First-principles data

B3LYP-D4/C-PCM run on Si-O bond-breaking step in wet etching of low-k SiCOH (modeled by the Si(CH3)(OH)2-OSiH3 cluster) by aqueous OH⁻, extra explicit waters: 3, etchant: 1 M, mechanism: associative (remark: this method missed its lab check) finished: ΔG at 25 °C from the lower to the upper of the two points defining the ωB97M-V barrier = 77.8 kJ mol⁻¹